First-principles data

When the gas-phase reaction MoHCl4 → MoCl3 + HCl is calculated with ωB97M-V//PBE0-D3(BJ) (remark: not checked against measurements; unsure, as CCSD(T) disagrees; spin-contaminated; the products need a change of spin), the ΔH‡_298K for a single step is 82.2 kJ mol⁻¹, the activation Gibbs energy ΔG‡ at 298 K and 1 bar for a single step is 76 kJ mol⁻¹, the activation Gibbs energy ΔG‡ at 500 K and 1 bar for a single step is 73 kJ mol⁻¹ and the activation Gibbs energy ΔG‡ at 700 K and 1 bar for a single step is 70 kJ mol⁻¹.
We ran rev-vdW-DF2 on an ordered monolayer of the carboxylic acid C12H24O3 (R-COOH → RCOO* + H*, R = 11-hydroxyundecyl, H* on a surface anion) on clean (0001) facet of α-phase Al2O3 (5.11 molecules per nm², 1 per cell) (remark: this kind of calculation missed its lab check; such tilts were far too large) and found that its chain tilt θt away from the perpendicular to the surface is 31 degrees.
We ran r²SCAN + Landauer transport on F at the Σ5 (310)[001] symmetric tilt grain boundary in bcc W (interstitial, 6.3 solute atoms per nm²) (remark: this method missed its lab check on pure metals' clean boundaries; the solute changed the boundary's structure; may not be converged) and found that its ΔγGB (specific resistance change from the clean GB) is 0.62 fΩ m², its specific resistance (resistance × area) is 1.76 fΩ m², its mean electron reflection probability is 60.4 % and its areal Landauer conductance is 0.3444 ×10¹⁵ S/m².
When a surface O atom (bonded to Si, and to Sn of the adsorbate; 0.4 Å below the adsorbate-free surface's top heavy atom) beside the adsorbed product of the step O-Sn(NMe2)3* + H → O-Sn(NMe2)2* + HNMe2 (earlier: Sn(NMe2)4 binds at O-H and loses NMe2 as HNMe2) on α-cristobalite SiO2(101) with 4.9 Q³ silanols/nm² (coverage 0.61 per nm²) is calculated with HSE06 ΔSCF on r²SCAN+rVV10 geometries (remark: its lab check passed, but had no case like this; the product may have lower forms), the O 1s binding energy (referenced to the vacuum level of the adsorbate-free surface, calibrated to one measured line) is 536.30 eV and the XPS chemical shift of O 1s from the substrate component is -1.66 eV.
When gaseous SnMe2(NH2)2⁻ (doublet, anion of: diamidodimethyltin) is calculated with ωB97X-D3(BJ) (remark: the ion is at best metastable), the Hirshfeld charge on Sn is 0.22 e, the net charge on each methyl ligand from Hirshfeld population analysis is -0.25 e, the stockholder (Hirshfeld) charge on each amido group is -0.36 e, the Hirshfeld spin population ρ_spin(Sn) is 0.49, the Hirshfeld spin population on each methyl ligand is 0.03 and the spin population on each amido ligand from Hirshfeld analysis is 0.23.
We ran ωB97X-D3(BJ) on gaseous SnF4(OMe2)⁺ (doublet, in loosely held pieces, cation of: (dimethyl ether)tetrafluorotin) and found that its Hirshfeld charge on Sn is 1.01 e, its minimum Hirshfeld atomic charge q(F) is -0.24 e, its maximum Hirshfeld atomic charge q_max(F) is -0.21 e, its Hirshfeld spin population ρ_spin(Sn) is 0.00 and its Hirshfeld spin on each F is 0.00.
When a C atom (bonded to 2 H, N and C; one of 3 alike) of intact adsorbed NEt3 on clean Ru(0001) (coverage 0.99 per nm²) is calculated with r²SCAN ΔSCF on r²SCAN+rVV10 geometries (remark: its lab check passed, but had no case like this), the C 1s binding energy (referenced to the Fermi level, calibrated to one measured line) is 285.76 eV.
We ran LDA on rescaled PBEsol geometries on the [1-12]-oriented step edge on the (110) face of Cu (No. 225) (unreconstructed, one layer high, from the vicinal (7 5 -1) surface with terraces 6.2 Å wide) (remark: the same calculation in r2SCAN+rVV10 missed its lab check) and found that its E_step per period along the step is 179 meV and its step energy per unit length is 41.5 meV/Å.
When polar orthorhombic (Pca21) HfO2 with Sc on 6.25% of the cation sites and compensating vacancies on 1.56% of the O sites ((111) film at 0% biaxial strain, one quasi-random Hf30Sc2O63 cell) is calculated with r²SCAN+rVV10, the calculated density is 10.103 g/cc and the effective IR-active phonon frequency is 311 cm^-1.
We ran r²SCAN+rVV10//rev-vdW-DF2 on the conversion of surface-bound MoO2Cl2 and AlH3 into surface-bound AlH3Cl and MoO2Cl on Mo(110) (remark: this method puts whole depositions too far uphill; a bond is so stretched that an adsorbate may be little more than its pieces) and found that its reaction energy for separately adsorbed reactants and products is 0.07 eV.
When the reaction Al(C2H5)2(MeCp)* → Al(C2H5)2* + (MeCp)* on Al/Sc-terminated Al3Sc(111) is calculated with harmonic transition-state theory on optB88-vdW//rev-vdW-DF2 (remark: the same calculation in rev-vdW-DF2 missed its lab check on barriers), the log10 kf(200 °C) in s⁻¹ is 11.2, the log10 kf(300 °C) in s⁻¹ is 11.5, the log10 kf(400 °C) in s⁻¹ is 11.7, the log10 of the reverse rate coefficient in s⁻¹ per surface site at 300 °C, for unit coverages of the reacting species is 3.6 and the log10 of the reaction probability per gas-surface collision at 300 °C is 0.0.
When wurtzite Al0.75Sc0.25N with 33.3% Ga on the cation sublattice (stress-free, one quasi-random Al20Ga16Sc12N48 cell) is calculated with LDA (remark: the same calculation in r2SCAN+rVV10 missed its lab check), the electromechanical coupling factor kt² is 12.1 %.
We ran ωB97M-V//ωB97X-D3(BJ) on the gas-phase ion-pair formation e⁻ + Al(acac)2 → Al(acac)⁺ + acac⁻ + e⁻ (acac: acetylacetonato) (remark: not checked against measurements) and found that its thermochemical reaction threshold ΔE(0 K) is 8.79 eV.
When the band of the skeletal bend at C bonded to two C and N (mixed with the skeletal bend at CH bonded to two C; the 2nd highest in wavenumber of 4 such; one mode per cell) at the reacting site after the step OH* + aniline → NHPh* + H2O on hydroxylated monoclinic HfO2(-111), with 2.3 terminal OH and 2.3 bridging OH per nm² (1.3 nm² cell) is calculated with PBEsol (remark: such values missed their lab check in r2SCAN+rVV10; the product may have lower forms), the harmonic wavenumber is 537 cm^-1.
When one triplet O2 molecule in amorphous SiBCN (hydrogen content 8 at.%, cell composition Si28B24N54C8H10) is calculated with transition-state theory on r²SCAN on r²SCAN+rVV10 geometries (remark: not checked against measurements; the glass is a bond-switching model; the search can miss sites where the gas takes an electron or reacts; for the intact gas, which may also react with the glass; may be too low, as a cell with no path isn't counted; uncertain by an order of magnitude or more; a real film may be far more permeable; in some cells another electronic state may be lower, or the gas reacts beyond the saddle, or counted from a lower form of the glass, or the gas is partly an ion, which semilocal DFT favours, or some of the gas's spin passes to the glass), the median log10 gas permeability over 4 cells (mol·m⁻¹·s⁻¹·Pa⁻¹, dilute limit, 200 °C) is -29.9 and the median log10 gas permeability over 4 cells (mol·m⁻¹·s⁻¹·Pa⁻¹, dilute limit, 400 °C) is -25.6.
When CH2F2 adsorbed on the clean RuAl(110) surface (coverage 1.00 per nm², intact) is calculated with vdW-DF2 (remark: the same calculation in r2SCAN+rVV10 missed its lab check), the ΔE_ads (negative means binding) is -0.21 eV.